Simulation summary

HSE06 on r2SCAN geometries predicts that an O atom (bonded to 2 In and 2 Zn; 3.64 Å from the defect) at interstitial H (charge +1; as a hydroxyl; nearest metals In at 2.5 Å, In at 2.5 Å, In at 2.6 Å, In at 2.7 Å and In at 3.5 Å) in a-InZnO (In:Zn = 1:2) (remark: such values missed their lab check; a learned potential made the glass; includes a lasting rearrangement of the glass) has a nuclear quadrupole coupling constant C_Q of ¹⁷O of 1.96 MHz.
r2SCAN predicts that an O atom (bonded to 3 Ga; 3.07 Å from the defect) at interstitial H (charge +1; as a hydroxyl; nearest metals Ga at 2.4 Å, Ga at 2.4 Å, Ga at 2.6 Å, Zn at 2.7 Å and Zn at 3.1 Å) in amorphous Ga-Zn oxide (Ga:Zn = 5:1) (remark: such values missed their lab check; a learned potential made the glass) has a nuclear quadrupole coupling constant C_Q of ¹⁷O of 5.76 MHz and a quadrupolar asymmetry of 0.26.
HSE06 on r2SCAN geometries gives an O atom (bonded to 4 In at 2.11 to 2.25 Å) in a-InGaO (In:Ga = 2:1) (defect-free, quenched sample 5) (remark: such values missed their lab check; a learned potential made the glass) a nuclear quadrupole coupling constant C_Q of ¹⁷O of -2.46 MHz.